Calculated properties

Compound & Symmetry & System & Functional & Electron work function [eV] \\
\hline
LaAg$_{2}$Si$_{2}$ & I4/mmm, tetragonal & (100) slab, 8.5 Å thick & HSE06 & 3.79 \\
FePt2 & - & (10-10) film, about 15 Å thick, with Mn for the outermost Fe & HSE06 & 4.38 \\
WRb₂Br₆ & No. 225 & (111) surface plane, d_slab = 6.0 Å & r2SCAN+SOC & 4.31 \\
Zr$_{5}$RhZn$_{4}$ & P4/mmm, tetragonal & (110) slab, 4.7 Å thick & PBEsol & 3.92 \\